Calculations on Pt3Sb2(110) [Ibam, orthorhombic] (slab thickness = 11.1 Å) with DFT-r2SCAN yield a γ_surf of 1.4 J m-2.
Calculations on the (100) surface of Y2PdGe2 [P4/mbm] (6.8 Å film) with PET-MAD-S 1.6 (machine-learned potential) yield a γ_surf of 1.3 J m-2.
Calculations on Ti2V2C3N(11-20) [R-3m, rhombohedral] (slab thickness = 5.9 Å) with DFT-PBEsol yield a γ_surf of 3.4 J m-2.
With PET-OMAD-S (machine-learned potential), we obtain for Nb5Ru3(110) [P4/mmm, tetragonal] (slab thickness = 9.0 Å) a γ_surf of 2.2 J m-2.
Calculations on SrAg2Te2(100) [I4/mmm, tetragonal] (slab thickness = 6.3 Å) with PET-OMAD-S (machine-learned potential) yield a γ_surf of 0.7 J m-2.
Calculations on the (101) surface of V5MoMn4 [P4/mmm] (11.3 Å film) with PET-OMat-S (machine-learned potential) yield a γ_surf of 3.1 J m-2.
Calculations on calcium hafnium oxide(10-11) [R-3, rhombohedral] (slab thickness = 9.1 Å) with DFT-PBEsol yield a γ_surf of 1.3 J m-2.
With WC, we obtain for Ru2RhPt(110) [P4mm, tetragonal] (slab thickness = 7.6 Å) (remark: doubtful: it includes the strain energy of another functional's geometry) a γ_surf of 3.0 J m-2.
With HSEsol, we obtain for LaRhNiSnAs(100) [P4/nmm, tetragonal] (slab thickness = 8.6 Å) (remark: doubtful: it includes the strain energy of another functional's geometry) a γ_surf of 1.2 J m-2.
With MACE-MPA-0 (machine-learned potential), we obtain for Ba5O4(101) [I4/m, tetragonal] (slab thickness = 9.3 Å) a γ_surf of 0.1 J m-2.
Calculations on the (110) surface of Ti2NiAu [P4mm] (6.7 Å film) with DFT-r2SCAN yield a γ_surf of 1.7 J m-2.
With HSEsol+SOC, we obtain for the (101) surface of BaZnTiSe4 [P4/nbm] (9.6 Å film) (remark: doubtful: it includes the strain energy of another functional's geometry) a γ_surf of 0.5 J m-2.
With BEEF-vdW, we obtain for LaPtGa2Al(100) [Imm2, orthorhombic] (slab thickness = 4.3 Å) (remark: doubtful: it includes the strain energy of another functional's geometry) a γ_surf of 1.2 J m-2.
With r2SCAN+D4, we obtain for LaInO(100) [P4/nmm, tetragonal] (slab thickness = 10.1 Å) a γ_surf of 0.7 J m-2.
With r2SCAN+D3(BJ)-ATM, we obtain for Al3BN2P2(11-20) [P3m1, trigonal] (slab thickness = 8.2 Å) a γ_surf of 0.8 J m-2.
With DFT-PBEsol, we obtain for Ta3C2(11-20) [R-3m, rhombohedral] (slab thickness = 6.2 Å) a γ_surf of 3.8 J m-2.